Calculated properties

GGA-PBEsol run on amorphous SiO2 surface with 4.1 OH groups per nm², band of the Si-O stretch of OH bonded to Si (the lower in wavenumber of 2 such; one mode per cell) at the reacting site before the step O-H* + O-SiH3* → (O)2SiH2* + H2 (earlier: SiH3(NiPr2) binds at O-H and loses NiPr2 as HNiPr2), 1.5 nm² supercell (remark: not checked against measurements; one small patch, and a learned potential made the glass) finished: integrated IR absorption intensity per cell, polarised along the surface normal = 38 km/mol
PBEsol on HSE06 geometries run on monoclinic zirconia, La on the Zr site neighboring Cl on the O site, charge +1, spin 1/2, on the O site with 3 Zr at a mean 2.09 Å, about C1 symmetry, nucleus: Zr with 6 O at 2.04 to 2.23 Å and 1 Cl at 2.60 Å, 4.94 Å from the atom with the most spin (remark: this charge is never the stable one; the isotropic part is numerically unsure by about 3 MHz; the isotropic part lacks core polarization) finished: ⁹¹Zr Fermi contact term A_iso = -5.10 MHz
DD-r²SCAN run on alpha-Al2O3 (R-3c), Ga on Al's site next to N on O's site, in its lowest form at each charge (remark: not checked against measurements) finished: lowest of the three principal elastic dipole components, charge -1, Fermi level pinned to the VBM (positive = lattice dilation) = 3.6 eV, median eigenvalue of Pij for q = -1 and EF = Ev (positive = lattice expansion) = 13.0 eV, maximum eigenvalue of the elastic dipole tensor Pij for q = -1 and EF = E_VBM (positive = expansive) = 14.6 eV
r²SCAN+rVV10 on rescaled rev-vdW-DF2 geometries run on atomic B on the Al/Co-terminated CoAl(110) surface, 1.5 B atoms/nm², most stable site (remark: the same calculation in rev-vdW-DF2 missed its lab check on pure metals; the slab may have a lower magnetic state) finished: reaction energy ΔE of BH3(g) → B(ads) + 3/2 H2(g) (ΔE < 0 exothermic) = -1.01 eV
r²SCAN run on amorphous In-Zn oxide (In:Zn = 1:3), Zn atom (bonded to 4 O and 1 H; to 4 O without the defect; 1.87 Å from the defect) at an O vacancy holding one H (charge -1; as H on metal; the missing O was bonded to 2 In and 1 Zn; nearest metals Zn at 1.9 Å, In at 2.1 Å, In at 2.2 Å, Zn at 2.6 Å and Zn at 2.9 Å) (remark: such values missed their lab check; a learned potential made the glass; it may ionize in a larger cell; metals trap two of the electrons, and in HSE06 such forms are almost never as stable as charge +1) finished: ⁶⁷Zn quadrupolar coupling constant C_Q = -17.8 MHz, η (EFG) = 0.04
r²SCAN+rVV10 run on defective monoclinic ZrO2 (P21/c) containing non-charge-compensated O vacancies, 3.12% of O sites, epitaxially constrained to the polar phase's 0% biaxially strained (111) plane, in its own most stable orientation, Zr32O62 cell (remark: not checked against measurements; the monoclinic phase is strongly distorted) finished: energy relative to the polar orthorhombic Pca2_1 film = 48.3 meV per formula unit
HSE06 on r²SCAN geometries run on amorphous multicomponent oxide with In, Ga and Zn cations in a mole ratio of 2:3:1, Ga atom (bonded to 5 O; to 4 O without the defect; 2.47 Å from the defect) at interstitial H (charge +1; as a hydroxyl; nearest metals Ga at 2.4 Å, Ga at 2.5 Å, Ga at 2.9 Å, Ga at 2.9 Å and In at 3.4 Å) (remark: such values missed their lab check; a learned potential made the glass) finished: ⁷¹Ga quadrupolar coupling constant C_Q = 10.8 MHz
HSE06 on r²SCAN+rVV10 geometries run on free-standing (010) slab of polar orthorhombic (Pca21) Hf0.5Zr0.5O2 with 5 cation layers, spontaneous polarization along c, Hf/Zr/Hf/Zr plane sequence, bare slab (remark: not checked against measurements; it may have no barrier to the lower form; only metastable) finished: surface formation energy (mean of both faces) = 1.84 J/m², energy above the bulk monoclinic (P21/c) polymorph = 676.4 meV per cation, absolute vacuum-level difference between the two surfaces = 0.16 eV
r²SCAN run on indium phosphide (F-43m), Mg substituting for In at the P core of a 90° Shockley partial, Burgers vector 1/6⟨112⟩, line along ⟨110⟩, glide plane (111), core structure: glide set, with the double-period reconstruction, one defect per 16.7 Å of line (remark: this method missed its lab check in Si; includes the potential of a charged line, which depends on the cell) finished: dislocation binding energy for a Fermi level 0.49 eV above the valence band maximum, positive if attractive = 0.57 eV, dislocation binding energy for a Fermi level 1.03 eV above the valence band maximum, positive if attractive = 0.57 eV
r²SCAN run on amorphous multicomponent oxide with In, Ga and Zn cations in a mole ratio of 5:1:3, O atom (bonded to 1 In and 3 Zn; to 1 In and 2 Zn without the defect; 2.21 Å from the defect) at an O vacancy (charge +2; the missing O was bonded to 2 In and 2 Zn; nearest metals In at 2.1 Å, Zn at 2.4 Å, In at 2.5 Å, Zn at 2.7 Å and Zn at 2.9 Å) (remark: such values missed their lab check; a learned potential made the glass; includes a lasting rearrangement of the glass) finished: C_Q(¹⁷O) = -1.44 MHz, η (EFG) = 0.57
r²SCAN+rVV10 run on V/Li co-substituted anatase TiO2 with 3 V and 1 Li on the Ti sublattice per 16 f.u., lowest in energy of the arrangements tried, cell shape and volume relaxed, space group P1, parent anatase cell axes with a ≤ b (remark: not checked against measurements; includes local shifts around the defects) finished: mean Ti polar displacement along the a axis = 0.005 angstrom, average b-axis polar displacement of titanium atoms = 0.010 angstrom, polar displacement parallel to c averaged over titanium sites = 0.010 angstrom
r²SCAN run on monoclinic hafnium oxide, H interstitial defect neighboring the Hf vacancy, spin magnetic moments of 1 and 0 μB in charge states 0 and -1, respectively (remark: the host also self-traps holes; such energies were too low in their lab check) finished: vertical valence-band-to-defect transition energy, initial charge 0 = 2.37 eV